Calculated properties

Compound & Case & Functional & Remark & Result \\
\hline
H-terminated Si(001)-(2×1) with nonrebonded SB steps & reaction SiCl4(g) + H* → SiCl3* + HCl(g) (exchange with a surface group; the two bonds swap partners) at a surface Si atom at a step's edge, surface cell area 4.73 nm² & r2SCAN+rVV10 & not checked against measurements & adsorption energy before reaction (negative if bound) -0.31 eV; reaction energy (from the separated reactants to the separated products) 0.89 eV; reaction energy (from the separated reactants to the adsorbed products, before desorption) 0.69 eV; desorption energy of the gaseous product 0.20 eV \\
(101)-oriented α-cristobalite SiO2 with single ≡Si–OH groups at a surface concentration of 4.9 nm⁻² & reaction O-H* + Ru(EtCp)2 → O-Ru(EtCp)* + EtCpH (Ru(EtCp)2 = bis(ethylcyclopentadienyl)ruthenium) at a full inhibitor layer of (dimethylamino)trimethylsilane (bound by SiMe3(NMe2) + H* → SiC3H9* + C2H7N; 2.5 per nm²), 1.63 nm² surface unit cell & r2SCAN+rVV10 & - & Bader charge of the reacting O atom at the transition state -1.55 e; Bader charge of the reacting H atom at the transition state 0.24 e; Bader charge of the reacting Ru atom at the transition state 0.81 e; Bader charge of the reacting C atom at the transition state -0.11 e \\